{"formula": "trigonal Mn2SrN2", "sg": "P-3m1, no. 164", "xc": "r2SCAN linear response", "magnon velocity v_m calculated by the linear-response method [km s⁻¹]": 45.6}
{"formula": "trigonal NiKO2", "sg": "P3_121, no. 152", "xc": "r2SCAN linear response", "magnon velocity v_m calculated by the linear-response method [km s⁻¹]": 95.1}